Relaxed structures from a DFT study of Si on C's site at the 90° Shockley partial in C (Fd-3m)

They can include metastable forms and reference structures, such as a clean host or a free molecule. Learned potentials proposed many of the starting structures, and made any amorphous part.

The defect in the dipole's cell (C575Si, charge -2), relaxed in r2SCAN:
576
Lattice="12.3639 -12.4029 0.0097 13.8274 12.4029 -0.0127 0 0 10.0687" pbc="T T T"
C 12.933 -10.567 0.019
C 14.341 -10.036 0.019
C 9.915 -8.524 0.011
C 14.279 -8.493 0.014
C 11.365 -7.992 0.013
C 15.7 -7.961 0.01
C 6.917 -6.472 0.01
C 11.339 -6.441 0.011
C 15.684 -6.438 0.009
C 8.392 -5.932 0.004
C 12.797 -5.925 0.012
C 12.815 -4.38 0.012
C 17.133 -4.424 0.007
C 5.401 -3.852 0.004
C 14.278 -3.873 0.011
C 18.567 -3.949 0.014
C 9.893 -3.845 0.008
C 18.602 -2.445 0.017
C 9.955 -2.29 0.011
C 14.344 -2.331 0.014
C 20.032 -2.077 0.029
C 2.365 -1.815 0.018
C 11.471 -1.791 0.012
C 15.807 -1.832 0.011
C 15.921 -0.281 0.02
C 2.207 -0.246 0.037
C 11.62 -0.244 0.022
C 0.727 0.265 0.022
C 4.983 0.317 0.048
C 13.1 0.26 0.013
C 17.647 1.731 -0.003
C 13.244 1.806 0.012
C 22.381 1.761 0.002
C 4.835 1.893 0.008
C 8.995 1.93 0.019
C 19.233 2.204 0.006
C 14.733 2.313 0.01
C 23.818 2.331 0.002
C 10.427 2.377 0.009
C 19.258 3.799 0.003
C 10.484 3.902 0.005
C 14.811 3.859 0.007
C 20.755 4.337 0
C 11.931 4.396 0.005
C 16.297 4.364 0.007
C 11.954 5.928 0.002
C 16.316 5.92 0.003
C 7.637 5.951 -0.007
C 9.08 6.439 0.003
C 13.4 6.441 0.001
C 17.788 6.44 0.002
C 9.077 7.948 0.007
C 13.384 7.983 -0.001
C 17.768 8.006 -0.002
C 10.504 8.468 -0.007
C 14.823 8.505 -0.001
C 14.762 10.052 0
C 11.866 10.546 -0.011
Si 20.3 -0.377 0.246
C 8.772 0.447 0.177
C 7.272 0.458 0.844
C 6.946 1.945 1.14
C 7.66 -3.817 1.235
C 7.672 -2.235 1.206
C 21.981 -0.415 1.154
C 8.325 2.476 1.249
C 5.481 4.459 1.232
C 10.759 -10.586 1.271
C 12.182 -10.05 1.274
C 12.11 -8.505 1.272
C 16.425 -8.469 1.263
C 9.148 -8.031 1.269
C 13.545 -7.981 1.272
C 9.127 -6.454 1.266
C 13.523 -6.44 1.27
C 17.839 -6.44 1.254
C 19.282 -5.957 1.263
C 6.177 -5.944 1.268
C 10.6 -5.928 1.27
C 14.966 -5.926 1.268
C 19.284 -4.461 1.271
C 6.169 -4.352 1.26
C 10.614 -4.368 1.27
C 14.984 -4.393 1.269
C 20.721 -3.974 1.302
C 12.097 -3.862 1.272
C 16.433 -3.898 1.267
C 20.712 -2.478 1.311
C 16.486 -2.361 1.269
C 3.133 -2.322 1.276
C 12.162 -2.315 1.275
C 17.932 -1.889 1.272
C 22.119 -1.932 1.256
C 4.592 -1.763 1.284
C 13.647 -1.81 1.273
C 9.259 -1.742 1.253
C 13.766 -0.261 1.277
C 17.996 -0.311 1.278
C 4.441 -0.199 1.346
C 9.511 -0.19 1.315
C 15.237 0.239 1.272
C 24.763 0.246 1.256
C 2.9 0.292 1.308
C 10.966 0.282 1.289
C 19.847 1.712 1.336
C 11.096 1.832 1.273
C 15.421 1.785 1.271
C 2.718 1.856 1.271
C 21.543 2.21 1.268
C 12.559 2.33 1.271
C 16.952 2.281 1.27
C 4.103 2.404 1.261
C 17.019 3.836 1.267
C 21.491 3.809 1.259
C 12.632 3.872 1.266
C 8.345 3.962 1.257
C 18.522 4.335 1.269
C 9.784 4.427 1.261
C 14.098 4.381 1.265
C 9.799 5.937 1.262
C 14.123 5.926 1.262
C 18.53 5.919 1.261
C 11.236 6.442 1.26
C 15.585 6.441 1.261
C 11.224 7.969 1.257
C 15.566 7.994 1.259
C 12.65 8.495 1.256
C 17.022 8.526 1.259
C 12.595 10.036 1.252
C 14.009 10.567 1.257
C 13.87 12.139 1.26
C 19.398 0.215 1.566
C 7.369 -0.159 2.318
C 6.206 2.471 2.437
C 12.932 -10.568 2.533
C 14.341 -10.034 2.536
C 9.909 -8.53 2.527
C 14.279 -8.494 2.53
C 11.361 -7.996 2.528
C 15.701 -7.967 2.526
C 6.917 -6.469 2.526
C 11.337 -6.444 2.528
C 15.685 -6.442 2.525
C 8.39 -5.928 2.521
C 12.795 -5.927 2.528
C 17.12 -5.938 2.519
C 12.814 -4.382 2.529
C 17.13 -4.429 2.524
C 8.393 -4.343 2.513
C 18.568 -3.962 2.523
C 14.276 -3.875 2.529
C 5.433 -3.822 2.524
C 9.887 -3.839 2.529
C 18.578 -2.476 2.531
C 22.824 -2.405 2.522
C 9.939 -2.28 2.535
C 14.34 -2.334 2.53
C 5.392 -2.222 2.516
C 2.356 -1.817 2.53
C 11.463 -1.788 2.539
C 15.798 -1.838 2.529
C 7.019 -1.7 2.453
C 15.899 -0.286 2.533
C 24.065 -0.287 2.5
C 2.197 -0.246 2.541
C 17.339 0.179 2.521
C 22.55 0.195 2.461
C 0.722 0.264 2.526
C 13.096 0.26 2.546
C 13.243 1.807 2.533
C 22.351 1.757 2.503
C 4.811 1.943 2.527
C 8.963 1.879 2.519
C 14.732 2.315 2.53
C 23.805 2.321 2.511
C 10.412 2.354 2.527
C 10.476 3.891 2.521
C 14.81 3.861 2.525
C 6.202 3.967 2.473
C 20.753 4.344 2.523
C 11.927 4.39 2.522
C 16.298 4.367 2.525
C 7.631 4.455 2.508
C 11.951 5.925 2.519
C 16.318 5.926 2.52
C 7.637 5.953 2.517
C 9.082 6.435 2.524
C 13.398 6.44 2.519
C 17.794 6.448 2.519
C 9.077 7.938 2.532
C 13.382 7.982 2.516
C 17.778 8.024 2.515
C 10.5 8.47 2.52
C 14.82 8.504 2.516
C 14.757 10.051 2.514
C 11.854 10.548 2.509
C 19.957 -1.938 2.609
C 11.609 -0.243 2.556
C 8.819 0.317 2.556
C 17.623 1.743 2.554
C 19.229 2.26 2.581
C 19.251 3.824 2.551
C 5.033 0.446 2.7
C 19.601 -0.442 2.899
C 6.521 0.454 3.378
C 18.104 -0.45 3.645
C 21.949 -0.317 3.739
C 6.85 1.934 3.672
C 10.749 -10.59 3.785
C 12.177 -10.054 3.789
C 12.108 -8.507 3.788
C 16.424 -8.463 3.789
C 9.158 -8.014 3.786
C 13.543 -7.983 3.788
C 9.135 -6.447 3.782
C 13.522 -6.442 3.787
C 17.842 -6.438 3.774
C 6.177 -5.943 3.785
C 10.604 -5.924 3.785
C 14.965 -5.928 3.786
C 19.283 -5.948 3.783
C 6.169 -4.354 3.78
C 10.618 -4.367 3.786
C 14.983 -4.398 3.787
C 19.286 -4.446 3.789
C 20.723 -3.959 3.796
C 12.1 -3.861 3.788
C 16.428 -3.905 3.785
C 7.656 -3.818 3.771
C 20.706 -2.453 3.812
C 16.476 -2.381 3.787
C 3.123 -2.331 3.782
C 12.168 -2.316 3.792
C 7.665 -2.232 3.754
C 17.907 -1.936 3.773
C 22.085 -1.887 3.771
C 4.56 -1.764 3.78
C 13.655 -1.809 3.792
C 9.22 -1.742 3.813
C 13.783 -0.262 3.799
C 4.292 -0.192 3.842
C 15.26 0.241 3.794
C 24.75 0.245 3.764
C 2.849 0.286 3.808
C 10.915 0.288 3.826
C 20.116 1.728 3.829
C 11.087 1.832 3.793
C 15.424 1.789 3.793
C 2.713 1.859 3.788
C 12.557 2.328 3.789
C 16.943 2.289 3.792
C 21.585 2.285 3.785
C 4.103 2.42 3.788
C 8.29 2.395 3.76
C 17.017 3.844 3.787
C 21.524 3.842 3.778
C 8.328 3.924 3.767
C 12.631 3.872 3.783
C 9.775 4.407 3.777
C 14.099 4.38 3.783
C 18.517 4.355 3.792
C 5.484 4.456 3.752
C 9.794 5.924 3.778
C 14.123 5.925 3.779
C 18.527 5.928 3.782
C 11.235 6.435 3.776
C 15.584 6.44 3.778
C 11.224 7.963 3.774
C 15.564 7.992 3.775
C 12.65 8.493 3.773
C 17.017 8.522 3.773
C 12.594 10.037 3.769
C 14.009 10.568 3.772
C 13.87 12.139 3.768
C 9.364 -0.195 3.863
C 20.463 0.175 3.905
C 6.429 -0.178 4.832
C 9.912 -8.527 5.046
C 14.28 -8.491 5.048
C 11.363 -7.994 5.047
C 15.701 -7.959 5.045
C 6.919 -6.468 5.045
C 11.339 -6.441 5.045
C 15.687 -6.434 5.044
C 8.393 -5.93 5.038
C 12.797 -5.924 5.046
C 17.126 -5.928 5.037
C 8.399 -4.352 5.029
C 12.817 -4.379 5.047
C 17.141 -4.411 5.043
C 5.401 -3.85 5.039
C 14.282 -3.871 5.047
C 18.584 -3.928 5.048
C 9.894 -3.844 5.043
C 22.823 -2.406 5.031
C 5.344 -2.294 5.029
C 9.956 -2.289 5.047
C 14.35 -2.328 5.05
C 11.472 -1.791 5.048
C 15.821 -1.831 5.045
C 6.796 -1.725 4.964
C 15.979 -0.287 5.026
C 24.085 -0.283 5.021
C 17.521 0.191 5
C 22.615 0.19 5.011
C 17.682 1.737 5.02
C 13.246 1.806 5.049
C 22.37 1.753 5.039
C 4.835 1.893 5.042
C 19.257 2.232 5.047
C 14.736 2.313 5.049
C 23.811 2.324 5.036
C 10.427 2.377 5.044
C 6.208 2.452 4.969
C 19.263 3.814 5.041
C 10.484 3.901 5.039
C 14.812 3.859 5.044
C 6.198 3.958 5.001
C 20.757 4.345 5.037
C 7.63 4.447 5.022
C 11.931 4.396 5.039
C 16.298 4.365 5.044
C 11.954 5.928 5.036
C 16.316 5.922 5.039
C 7.637 5.95 5.028
C 9.081 6.434 5.033
C 13.4 6.442 5.036
C 17.787 6.444 5.038
C 9.076 7.94 5.037
C 13.384 7.983 5.032
C 17.767 8.009 5.033
C 10.5 8.469 5.026
C 14.823 8.506 5.033
C 14.761 10.052 5.033
C 11.855 10.548 5.022
C 12.932 -10.568 5.05
C 14.341 -10.035 5.052
C 18.617 -2.411 5.052
C 20.054 -1.939 5.084
C 2.365 -1.815 5.051
C 2.205 -0.246 5.068
C 11.621 -0.245 5.06
C 0.723 0.265 5.051
C 4.984 0.317 5.082
C 13.105 0.259 5.052
C 8.995 1.93 5.054
C 20.249 -0.467 5.206
C 8.771 0.447 5.212
C 7.272 0.458 5.879
C 7.673 -2.235 6.24
C 6.945 1.945 6.175
C 10.765 -10.586 6.3
C 12.184 -10.049 6.305
C 12.113 -8.503 6.305
C 16.426 -8.467 6.297
C 9.151 -8.03 6.303
C 13.547 -7.979 6.305
C 9.129 -6.453 6.3
C 13.526 -6.437 6.304
C 17.841 -6.435 6.289
C 6.179 -5.942 6.303
C 10.602 -5.927 6.304
C 14.971 -5.921 6.303
C 19.282 -5.95 6.298
C 6.169 -4.351 6.294
C 10.616 -4.367 6.304
C 14.992 -4.386 6.304
C 19.289 -4.448 6.305
C 20.727 -3.977 6.309
C 12.1 -3.86 6.306
C 16.445 -3.885 6.303
C 7.66 -3.816 6.27
C 20.728 -2.498 6.322
C 3.133 -2.322 6.31
C 12.168 -2.314 6.309
C 16.509 -2.346 6.306
C 17.965 -1.864 6.309
C 22.116 -1.928 6.294
C 4.592 -1.762 6.319
C 13.658 -1.807 6.308
C 9.26 -1.741 6.287
C 21.947 -0.433 6.255
C 13.793 -0.263 6.305
C 18.114 -0.313 6.305
C 19.596 0.146 6.346
C 15.295 0.24 6.299
C 24.769 0.246 6.28
C 2.9 0.293 6.34
C 10.966 0.282 6.324
C 19.916 1.687 6.317
C 11.097 1.832 6.308
C 15.445 1.783 6.302
C 2.718 1.857 6.304
C 21.547 2.204 6.295
C 12.56 2.33 6.306
C 16.977 2.271 6.304
C 4.103 2.405 6.295
C 8.325 2.476 6.284
C 17.029 3.832 6.299
C 21.498 3.809 6.293
C 12.633 3.872 6.3
C 8.345 3.961 6.291
C 18.527 4.34 6.302
C 9.784 4.425 6.294
C 14.1 4.38 6.3
C 5.482 4.462 6.266
C 9.8 5.934 6.293
C 14.124 5.925 6.296
C 18.531 5.922 6.296
C 11.237 6.442 6.292
C 15.585 6.441 6.296
C 11.225 7.969 6.289
C 15.566 7.994 6.293
C 12.651 8.494 6.288
C 17.021 8.527 6.293
C 12.595 10.035 6.284
C 14.009 10.568 6.287
C 13.872 12.14 6.284
C 4.441 -0.199 6.379
C 9.511 -0.19 6.35
C 7.369 -0.159 7.353
C 8.394 -4.342 7.547
C 7.019 -1.7 7.487
C 20.177 -0.477 7.52
C 24.107 -0.282 7.53
C 22.644 0.196 7.503
C 22.385 1.759 7.531
C 23.82 2.328 7.54
C 6.206 2.472 7.471
C 6.202 3.968 7.506
C 7.631 4.456 7.541
C 7.638 5.955 7.549
C 13.383 7.981 7.549
C 17.778 8.024 7.55
C 14.821 8.504 7.55
C 14.758 10.051 7.547
C 11.865 10.548 7.54
C 12.935 -10.566 7.566
C 14.343 -10.032 7.569
C 9.917 -8.525 7.56
C 14.281 -8.491 7.564
C 11.366 -7.992 7.562
C 15.703 -7.964 7.56
C 6.919 -6.469 7.56
C 11.341 -6.441 7.562
C 15.689 -6.436 7.56
C 8.391 -5.927 7.555
C 12.799 -5.924 7.562
C 17.126 -5.928 7.553
C 12.818 -4.379 7.563
C 17.142 -4.411 7.56
C 14.283 -3.87 7.563
C 18.582 -3.927 7.562
C 5.433 -3.822 7.558
C 9.889 -3.838 7.563
C 18.619 -2.412 7.572
C 22.833 -2.407 7.554
C 9.94 -2.279 7.568
C 14.354 -2.327 7.564
C 5.392 -2.222 7.551
C 20.048 -1.938 7.577
C 2.357 -1.817 7.563
C 11.466 -1.787 7.571
C 15.824 -1.827 7.565
C 15.96 -0.278 7.563
C 2.199 -0.245 7.573
C 11.615 -0.243 7.586
C 17.463 0.187 7.597
C 0.727 0.265 7.557
C 8.819 0.317 7.59
C 13.109 0.261 7.573
C 17.67 1.733 7.585
C 13.251 1.806 7.564
C 4.81 1.943 7.561
C 8.963 1.879 7.553
C 19.26 2.234 7.577
C 14.742 2.311 7.561
C 10.412 2.354 7.561
C 19.263 3.81 7.566
C 10.476 3.892 7.556
C 14.815 3.858 7.557
C 20.759 4.344 7.553
C 11.928 4.39 7.556
C 16.302 4.363 7.557
C 11.952 5.925 7.553
C 16.32 5.923 7.553
C 9.085 6.433 7.552
C 13.399 6.44 7.553
C 17.796 6.447 7.553
C 9.083 7.932 7.553
C 10.505 8.467 7.55
C 5.033 0.446 7.734
C 6.521 0.454 8.412
C 20.564 0.241 8.695
C 6.849 1.934 8.706
C 10.762 -10.587 8.818
C 12.183 -10.05 8.824
C 12.111 -8.504 8.823
C 16.424 -8.463 8.823
C 9.164 -8.008 8.819
C 13.545 -7.981 8.823
C 9.138 -6.445 8.816
C 13.524 -6.44 8.821
C 17.842 -6.436 8.807
C 6.177 -5.947 8.819
C 10.605 -5.922 8.819
C 14.966 -5.926 8.819
C 19.284 -5.945 8.814
C 6.169 -4.355 8.814
C 10.619 -4.366 8.819
C 14.986 -4.395 8.82
C 19.289 -4.442 8.819
C 20.735 -3.969 8.814
C 12.101 -3.86 8.821
C 16.431 -3.898 8.819
C 7.656 -3.819 8.805
C 20.73 -2.475 8.822
C 16.492 -2.374 8.824
C 3.123 -2.331 8.816
C 12.17 -2.315 8.824
C 7.665 -2.232 8.788
C 17.935 -1.882 8.833
C 22.111 -1.893 8.804
C 4.56 -1.764 8.814
C 13.658 -1.807 8.822
C 9.221 -1.742 8.847
C 13.789 -0.26 8.824
C 22.051 -0.295 8.762
C 15.27 0.242 8.822
C 24.786 0.247 8.798
C 2.849 0.287 8.843
C 20.143 1.733 8.785
C 11.088 1.832 8.825
C 15.431 1.787 8.821
C 2.713 1.86 8.822
C 12.559 2.328 8.82
C 16.953 2.284 8.821
C 21.603 2.296 8.803
C 4.103 2.421 8.822
C 8.29 2.396 8.794
C 17.021 3.838 8.818
C 21.533 3.846 8.81
C 8.328 3.925 8.8
C 12.632 3.872 8.816
C 18.522 4.34 8.818
C 9.775 4.409 8.811
C 14.1 4.379 8.815
C 5.484 4.458 8.785
C 9.794 5.927 8.812
C 14.124 5.924 8.812
C 18.53 5.92 8.813
C 11.236 6.435 8.81
C 15.584 6.439 8.812
C 11.226 7.961 8.807
C 15.565 7.991 8.808
C 12.652 8.492 8.807
C 17.017 8.521 8.808
C 12.6 10.036 8.802
C 14.015 10.568 8.806
C 13.887 12.141 8.804
C 18.05 -0.4 8.863
C 4.291 -0.192 8.876
C 9.365 -0.195 8.895
C 10.917 0.288 8.857
C 6.429 -0.178 9.866
C 6.796 -1.726 9.998
C 22.685 0.196 10.032
C 6.208 2.452 10.003
C 6.198 3.958 10.035
C 17.121 -5.934 10.07
C 8.398 -4.353 10.063
C 22.832 -2.412 10.064
C 5.344 -2.294 10.064
C 24.124 -0.281 10.052
C 17.411 0.185 10.061
C 7.63 4.447 10.056
